Simulation summary

Task: estimate the r2SCAN+rVV10 with HSE06 band edges result for the MoₓW₁₋ₓTe₂ (x = 0.5)/MoTe₂ vdW heterojunction (remark: this method failed a lab check: barrier for holes).
Answer: valence-band edge of MoTe₂ above that of Mo₀.₅W₀.₅Te₂ -0.186 eV

Task: estimate the r2SCAN+rVV10 with HSE06 band edges result for the CdCl₂/Sb₂Te₃ vdW heterojunction (remark: this method failed a lab check: barrier for holes).
Answer: valence-band edge of Sb₂Te₃ above that of CdCl₂ 3.75 eV

Task: estimate the r2SCAN+rVV10 with HSE06 band edges result for the ScOBr/GeS vdW heterojunction (remark: this method failed a lab check: barrier for holes).
Answer: valence-band edge of GeS above that of ScOBr 2.67 eV

Q: What does r2SCAN+rVV10 with HSE06 band edges give for the PdSe₂/WTe₂ vdW heterojunction (remark: this method failed a lab check: barrier for holes)?
A: The valence-band edge of WTe₂ above that of PdSe₂ is 1.14 eV.

Task: estimate the r2SCAN+rVV10 with HSE06 band edges result for the BiOCl/BiClTe vdW heterojunction (remark: this method failed a lab check: barrier for holes).
Answer: valence-band edge of BiClTe above that of BiOCl 2.22 eV

Task: estimate the r2SCAN+rVV10 with HSE06 band edges result for the PtTe₂/GeSe vdW heterojunction (remark: this method failed a lab check: barrier for holes).
Answer: valence-band edge of GeSe above that of PtTe₂ -0.446 eV

Task: estimate the r2SCAN+rVV10 with HSE06 band edges result for the MoₓW₁₋ₓSe₂ (x = 0.25)/ZrNI vdW heterojunction (remark: this method failed a lab check: barrier for holes).
Answer: valence-band edge of ZrNI above that of Mo₀.₂₅W₀.₇₅Se₂ -0.0582 eV

Task: estimate the r2SCAN+rVV10 with HSE06 band edges result for the MoSeTe/ZrSSe vdW heterojunction (remark: unreliable, as it has next to no gap; this method failed a lab check: barrier for holes).
Answer: valence-band edge of ZrSSe above that of MoSeTe -1.08 eV

Q: What does r2SCAN+rVV10 with HSE06 band edges give for GaSe on MoSe2 (remark: this method failed a lab check: barrier for holes)?
A: The valence-band edge of MoSe₂ above that of GaSe is 0.723 eV.

Task: estimate the r2SCAN+rVV10 with HSE06 band edges result for the PtTe₂/HfSe₂ vdW heterojunction (remark: unreliable, as it has next to no gap; this method failed a lab check: barrier for holes).
Answer: valence-band edge of HfSe₂ above that of PtTe₂ -1.19 eV

Q: What does r2SCAN+rVV10 with HSE06 band edges give for the Bi₂Te₃/PtSTe vdW heterojunction (remark: unreliable, as it has next to no gap; this method failed a lab check: barrier for holes)?
A: The valence-band edge of PtSTe above that of Bi₂Te₃ is 0.565 eV.

Q: What does r2SCAN+rVV10 with HSE06 band edges give for BN on PtSeTe (remark: this method failed a lab check: barrier for holes)?
A: The valence-band edge of PtSeTe above that of BN is 1.98 eV.

Q: What does r2SCAN+rVV10 with HSE06 band edges give for the PtS₂/In2Se3-tet vdW heterojunction (remark: this method failed a lab check: barrier for holes)?
A: The valence-band edge of In₂Se₃-tet above that of PtS₂ is 1.37 eV.

Task: estimate the r2SCAN+rVV10 with HSE06 band edges result for the HfS₂/BiITe vdW heterojunction (remark: this method failed a lab check: barrier for holes).
Answer: valence-band edge of BiITe above that of HfS₂ 1.05 eV

Task: estimate the r2SCAN+rVV10 with HSE06 band edges result for PdS2 on BiOBr (remark: this method failed a lab check: barrier for holes).
Answer: valence-band edge of BiOBr above that of PdS₂ -1.74 eV

Task: estimate the r2SCAN+rVV10 with HSE06 band edges result for the SnSe₂/HfSe₃ vdW heterojunction (remark: this method failed a lab check: barrier for holes).
Answer: valence-band edge of HfSe₃ above that of SnSe₂ 0.760 eV

Q: What does r2SCAN+rVV10 with HSE06 band edges give for the WSTe/InSe vdW heterojunction (remark: this method failed a lab check: barrier for holes)?
A: The valence-band edge of InSe above that of WSTe is -1.76 eV.

Q: What does r2SCAN+rVV10 with HSE06 band edges give for the ZrNCl/MoₓW₁₋ₓS₂ (x = 0.75) vdW heterojunction (remark: this method failed a lab check: barrier for holes)?
A: The valence-band edge of Mo₀.₇₅W₀.₂₅S₂ above that of ZrNCl is 1.24 eV.

Task: estimate the r2SCAN+rVV10 with HSE06 band edges result for the Sb₂Te₃/Bi₂Te₃ vdW heterojunction (remark: this method failed a lab check: barrier for holes).
Answer: valence-band edge of Bi₂Te₃ above that of Sb₂Te₃ -0.436 eV

Task: estimate the r2SCAN+rVV10 with HSE06 band edges result for the PtSeTe/MoₓW₁₋ₓTe₂ (x = 0.75) vdW heterojunction (remark: this method failed a lab check: barrier for holes).
Answer: valence-band edge of Mo₀.₇₅W₀.₂₅Te₂ above that of PtSeTe -0.227 eV

Q: What does r2SCAN+rVV10 with HSE06 band edges give for the GeI₂/PtTe₂ vdW heterojunction (remark: this method failed a lab check: barrier for holes)?
A: The valence-band edge of PtTe₂ above that of GeI₂ is 1.72 eV.

Task: estimate the r2SCAN+rVV10 with HSE06 band edges result for MoSSe on Mo0.25W0.75S2 (remark: this method failed a lab check: barrier for holes).
Answer: valence-band edge of Mo₀.₂₅W₀.₇₅S₂ above that of MoSSe -0.355 eV

Q: What does r2SCAN+rVV10 with HSE06 band edges give for the GaS/PbFI vdW heterojunction (remark: this method failed a lab check: barrier for holes)?
A: The valence-band edge of PbFI above that of GaS is -0.111 eV.

Q: What does r2SCAN+rVV10 with HSE06 band edges give for Cu2WS4 on MoS2 (remark: this method failed a lab check: barrier for holes)?
A: The valence-band edge of MoS₂ above that of Cu₂WS₄ is 0.118 eV.